First-principles data

Task: estimate the PBEsol on rescaled r2SCAN geometries result for N at a vacancy trap site in Ti (space group P6_3/mmc) (vacancies in equilibrium, under 1 bar of N2, if no compound forms) (remark: not checked against measurements; a site further from the vacancy may bind it more; beyond the dilute limit, so only a formal value).
Answer: log10 of the nitrogen solubility (atoms per host atom) at 100 °C 21.0, log10 of the nitrogen solubility (atoms per host atom) at 400 °C 10.0 and log10 of the nitrogen solubility (atoms per host atom) at 800 °C 4.9

Q: What does RPBE on rescaled r2SCAN geometries give for interstitial N in Nb (space group Im-3m) (under 1 bar of N2, if no compound forms) (remark: the same calculation in r2SCAN missed its lab check on heats of solution; beyond the dilute limit, so only a formal value)?
A: The log10 of the nitrogen solubility (atoms per host atom) at 100 °C is 24.3, the log10 of the nitrogen solubility (atoms per host atom) at 400 °C is 11.7 and the log10 of the nitrogen solubility (atoms per host atom) at 800 °C is 5.9.

Task: estimate the RPBE on rescaled r2SCAN geometries result for N at a vacancy trap site in Zr (space group P6_3/mmc) (vacancies in equilibrium, under 1 bar each of NH3 and H2, if no compound forms) (remark: not checked against measurements; a site further from the vacancy may bind it more; beyond the dilute limit, so only a formal value).
Answer: log10 of the nitrogen solubility (atoms per host atom) at 100 °C 6.9, log10 of the nitrogen solubility (atoms per host atom) at 400 °C 4.8 and log10 of the nitrogen solubility (atoms per host atom) at 800 °C 4.0

Q: What does r2SCAN+rVV10 on rescaled r2SCAN geometries give for interstitial N in Pd (space group Fm-3m) (under 1 bar of N2, if no compound forms) (remark: the same calculation in r2SCAN missed its lab check on heats of solution; run without spin, though r2SCAN would give the crystal moments)?
A: The log10 of the nitrogen solubility (atoms per host atom) at 100 °C is -20.2, the log10 of the nitrogen solubility (atoms per host atom) at 400 °C is -13.0 and the log10 of the nitrogen solubility (atoms per host atom) at 800 °C is -9.6.

Task: estimate the PBEsol on rescaled r2SCAN geometries result for N at a vacancy trap site in Al (space group Fm-3m) (vacancies in equilibrium, under 1 bar each of NH3 and H2, if no compound forms) (remark: not checked against measurements; a site further from the vacancy may bind it more; beyond the dilute limit, so only a formal value).
Answer: log10 of the nitrogen solubility (atoms per host atom) at 800 °C -1.1

Task: estimate the r2SCAN+rVV10 on rescaled r2SCAN geometries result for interstitial N in V (space group Im-3m) (under 1 bar each of NH3 and H2, if no compound forms) (remark: the same calculation in r2SCAN missed its lab check on heats of solution; run without spin, though r2SCAN would give the crystal moments; beyond the dilute limit, so only a formal value).
Answer: log10 of the nitrogen solubility (atoms per host atom) at 100 °C 38.5, log10 of the nitrogen solubility (atoms per host atom) at 400 °C 22.0 and log10 of the nitrogen solubility (atoms per host atom) at 800 °C 14.6